DFT results

Task: estimate the RPBE result for the C_B–Be_B complex in hexagonal BN (experimental lattice parameters, charge state -1, Cs symmetry).
Answer: interatomic distance d_C–N from the defect C, averaged over 2 adjacent N atoms 1.383 Å